tetragonal TiSiC2 [P-4m2], biaxially strained by -2% in the (110) plane / GGA-PBE / hole mass (harmonic mean over directions) 1.165 m_e
rhombohedral InGaN2 [R-3m], uniaxial strain ε = +3% along [0001] / GGA-PBEsol / lattice constant a 3.117 Å / lattice constant c 15.89 Å / density 7.920 g/cm³ / mean distance to the nearest neighbour 2.200 Å / shortest distance from In to its first shell of neighbours 2.310 Å / longest distance from In to its first shell of neighbours 2.310 Å